Simulation summary

NiS(02-21) on top of Ba$_2$ZrS$_4$(001)
functional: r²SCAN+rVV10 with HSE06 band edges
remark: this method failed a lab check: a barrier's change between two metals on one substrate
n-SBH: 0.0645 eV
p-SBH: 1.30 eV

Fm-3m TiN(100) on P21/m Ir4Si5(001)
functional: r²SCAN+rVV10
work of separation per unit area: 2.12 J/m²
shortest nearest-neighbor distance across the interface: 1.77 Å
work function difference (TiN minus Ir$_4$Si$_5$): -1.49 eV

GaSiO$_3$ [I4$_1$/a, No. 88]
functional: derived from HSE06 and from an estimate of the branch point (r²SCAN)
shifted BPE referenced to the bottom of the conduction band: -1.776 eV

cubic CdS(110) covered by LaTe(100)
functional: r²SCAN+rVV10
shortest nearest-neighbor distance across the interface: 2.74 Å
interface dipole Δ: -1.50 eV